Simulation summary

Crystal	Symmetry	Case	experiment	Theory	Result
Zr3Ti5N8	R-3m	O substituting for N (site 1 of 4), 12.5% O	-	r²SCAN	unit-cell parameter a 3.086 Å; unit cell dimension c 60.95 Å; average of the 6 shortest interatomic distances from the doping site 2.280 Å; atomic volume change ΔΩ/Ω0 0.204 %
RuLaNaH6	F-43m, cubic	-	-	r²SCAN	unit-cell parameter a 7.292 Å
MgLa2Ir3Ge4	C222	Pb substituting for Ge (site 1 of 3), 1 in 12	-	r²SCAN	unit-cell parameter a 6.167 Å; unit cell dimension b 6.164 Å; unit cell dimension c 10.43 Å; average of the 4 shortest interatomic distances from the doping site 2.669 Å; atomic volume change ΔΩ/Ω0 1.899 %
GaAl4As2Sb3	I-4m2	Zn substituting for Ga, 1 in 5	-	r²SCAN	unit-cell parameter a 4.224 Å; unit cell dimension c 29.89 Å; average of the 4 shortest interatomic distances from the doping site 2.509 Å; atomic volume change ΔΩ/Ω0 -0.147 %
Mo3W2S6Se4	Cm, monoclinic	-	-	r2SCAN+D3(BJ)	unit-cell parameter a 15.77 Å; unit cell dimension b 3.224 Å; unit cell dimension c 11.20 Å; mass density 6.794 g cm⁻³; average nearest-neighbor distance ⟨dNN⟩ 2.432 Å; angle between the a and c axes of the conventional cell 92.23 degrees
Ca2SrAs2	P-3m1, trigonal	bismuth dopant on a calcium site, 1 of 12 replaced	-	r²SCAN	unit-cell parameter a 4.769 Å; unit cell dimension c 7.801 Å; atomic volume change ΔΩ/Ω0 0.418 %
Ag3AsO4	P-43n	-	a = 6.12 Å (cubic (H2_1))	r²SCAN	unit-cell parameter a 6.139 Å
Zn2Pd8Se	P4/mmm, tetragonal	phosphorus dopant on a selenium site, 1 of 4 replaced	-	r²SCAN	unit-cell parameter a 3.910 Å; unit cell dimension c 10.87 Å; average of the 8 shortest interatomic distances from the doping site 2.432 Å; atomic volume change ΔΩ/Ω0 -0.969 %